DFT results

transition-state theory on r2SCAN+rVV10 gives a lone N2 molecule on substrate-free graphene with a C6 ring vacancy whose 6 perimeter carbon sites are occupied by oxygen (remark: not checked against measurements; rough, by a factor of ten or more; no tunnelling) a log10 of the through-sheet barrier-crossing rate (s⁻¹ per pore, from the gas phase at 1 bar, 25 °C) of 3.3, a decadic logarithm of the pre-exponential factor for sheet penetration (s⁻¹ per opening, free-gas reference at 1 bar, 25 °C) of 4.6, a log10 of the through-sheet barrier-crossing rate (s⁻¹ per pore, from the gas phase at 1 bar, 400 °C) of 4.6 and a decadic logarithm of the pre-exponential factor for sheet penetration (s⁻¹ per opening, free-gas reference at 1 bar, 400 °C) of 5.2.
transition-state theory on RPBE-D3(0) on r2SCAN+rVV10 geometries predicts that one N2 molecule on free-standing monolayer h-BN with a ten-atom hole (two fused rings) whose 8 rim atoms each carry one H (the relaxed defect's two sides differ, and one is called the upper) (remark: not checked against measurements; rough, by a factor of ten or more; no tunnelling) has a log10 of the through-sheet barrier-crossing rate (s⁻¹ per pore, from the gas phase at 1 bar, 25 °C) of 6.0 and a log10 of the through-sheet barrier-crossing rate (s⁻¹ per pore, from the gas phase at 1 bar, 400 °C) of 6.4.